First-principles data

r2SCAN+rVV10 gives the Li-Hg compound LiHg$_{12}$ (space group Im$\bar{3}$, no. 204) a bulk modulus of 30 GPa.
r2SCAN+rVV10 gives InAsSe (space group Pnma) a bulk modulus of 23 GPa.
DFT (r2SCAN) predicts that C14 FeBe$_{2}$ has a bulk modulus of 155 GPa.
DFT (r2SCAN) gives the Pr-Ni-Ga compound Pr$_{3}$Ni$_{6}$Ga$_{2}$ (space group Im$\bar{3}$m, no. 229) a bulk modulus of 94 GPa.